Simulation summary

Q: What does PET-OMat-S (machine-learned potential) give for neutral Vac_In (site 4 of 4) in ordered In0.8Ga0.2As in Cm (30-atom supercell, referenced to the pure elements)?
A: The ΔEf is 3.0 eV.